[PET-MAD-S 1.6 (machine-learned potential)] Si2GeSn (R3m): ΔE_f = 0.13 eV atom⁻¹
[rev-vdW-DF2] W3HfS8 (P-6m2) (remark: doubtful: it includes the strain energy of another functional's geometry): ΔE_f = -1.04 eV atom⁻¹
[PBE] sinoite (disilicon dinitride oxide): ΔE_f = -1.60 eV atom⁻¹ [measured: formation enthalpy = -887.5 kJ/mol (sinoite, 298.15 K)]
[WC] Mo1 O6 Re1 (P6/mmm, no. 191) (remark: doubtful: it includes the strain energy of another functional's geometry): ΔE_f = -1.79 eV atom⁻¹
[r2SCAN] C5 Ta6 (C2/m, no. 12): ΔE_f = -0.75 eV atom⁻¹
[WC] Nb1 O1 Te1 (Cmmm, no. 65) (remark: doubtful: it includes the strain energy of another functional's geometry): ΔE_f = -1.27 eV atom⁻¹
[PBEsol] Al1 In1 O2 Sn4 (P-6m2, no. 187): ΔE_f = -0.41 eV atom⁻¹
[r2SCAN] Co2 In1 P1 (P2_1, no. 4) (remark: doubtful: it includes the strain energy of another functional's geometry): ΔE_f = -0.05 eV atom⁻¹